First-principles data

harmonic transition-state theory on r2SCAN+rVV10//rev-vdW-DF2 predicts that the elementary step N2O* → N2* + O* on Cl-covered Mo(110) with 8.9 preadsorbed Cl atoms per nm² (slab area 1.12 × 10⁻¹⁴ cm² per cell) (remark: the same calculation in rev-vdW-DF2 missed its lab check on clean surfaces' barriers; the barrier may be far too high, as the path may not begin at the reactant's lowest pose; the layer rearranges into a higher form than its reference, and a lower one may exist) has a log10 γ (reaction probability per gas-phase collision with the surface, no blocking by the layer, 300 °C) of 0.0.
harmonic transition-state theory on rev-vdW-DF2 predicts that the reaction Ir(EtCp)(chd)* → Ir(EtCp)* + chd* on Ir(111) precovered with 5.6 NH per nm² (1.61 nm² cell, chd: 1,3-cyclohexadiene) (remark: this method missed its lab check on clean surfaces' barriers; the surface itself rearranges; counts from the reactant's rearranged layer; the top may be too high, as its layer is in a higher form than the reactant's; the search may have missed a lower arrangement of the layer; DFT didn't follow the whole path; may be too fast, as any rise to the separated fragments isn't counted) has a log10 γ (reaction probability per gas-phase collision with the surface, no blocking by the layer, 300 °C) of -17.5.
harmonic transition-state theory on RPBE//rev-vdW-DF2 predicts that the surface reaction Ru(acac)2(CO)2* -> Ru(acac)(CO)2* + acac* on the (0001) surface of Ru precovered with 5.0 CH3 per nm² (1.59 nm² cell, acac: acetylacetonate) (remark: any barrier to entering the layer is left out; may be too fast, as any rise to the separated fragments isn't counted) has a log10 γ (reaction probability per gas-phase collision with the surface, no blocking by the layer, 300 °C) of -38.6.
harmonic transition-state theory on r2SCAN+rVV10//rev-vdW-DF2 gives the fragmentation of surface-bound RhCl(CO)2 into surface-bound RhCl(CO) and CO on the (211) face of rhodium initially covered by 7.5 CO/nm² (slab area 1.07 × 10⁻¹⁴ cm² per cell) (remark: the same calculation in rev-vdW-DF2 missed its lab check on clean surfaces' barriers; the saddle has no imaginary mode on a rigid slab; any barrier to entering the layer is left out; the saddle is mainly another motion than the bond's breaking; the slab's lower magnetic state isn't used; may be too fast, as any rise to the separated fragments isn't counted) a log10 γ (reaction probability per gas-phase collision with the surface, no blocking by the layer, 300 °C) of 0.0.